First-principles data

the reaction CH3CH(CH3)NCH2* → CH3CH(CH3)NCH* + H* on Al/Co-terminated CoAl(110) | harmonic transition-state theory on rev-vdW-DF2 (remark: this method missed its lab check on barriers) | common logarithm of the rate constant of the back reaction in s⁻¹ per site, at 300 °C and unit coverages: 6.9 | log10 of the reactive sticking coefficient at 300 °C: 0.0